CeCBr (space group C2/m) / r2SCAN+rVV10 / volume 23.6 Å³/atom